Hf3TiS8 in R-3m; PBEsol; energy of formation: -1.53 eV/atom
SnSiGeSe₆ in C2; r2SCAN; energy of formation: -0.36 eV/atom
silver aluminate in I-42d; HSE06; energy of formation: -1.98 eV/atom
GeCr2VSeS5 in P1; BEEF-vdW (remark: doubtful: it includes the strain energy of another functional's geometry); energy of formation: -0.58 eV/atom
Nb₅Mo₄ intermetallic in I4/mmm; BEEF-vdW (remark: doubtful: it includes the strain energy of another functional's geometry); energy of formation: -0.11 eV/atom
NbPtGe in Pnma; LDA; energy of formation: -0.59 eV/atom
CsRbMgFeH₆ in P3m1; PET-OMat-S (machine-learned potential); energy of formation: -0.25 eV/atom
Mg₅Sc₄ intermetallic in I4/mmm; PBEsol; energy of formation: -0.03 eV/atom